At the r2SCAN level, the (010) surface of MoCoNi2Si5 (Imm2) (5.7 Å film) shows a computed bandgap of 0.00 eV. At the sX-LDA level, a (010)-oriented surface of InAgSeTe (Cc, No. 9) (8.8 Å film) shows a computed bandgap of 1.54 eV. According to HSE06, a (112̄0)-oriented surface of SnPbSe₂ (R3̄m, No. 166) (6.4 Å film) has a computed bandgap of 0.00 eV. According to r2SCAN, a (100)-oriented surface of ZrY₂P₃ (I4/mmm, No. 139) (5.8 Å film) has a computed bandgap of 0.00 eV.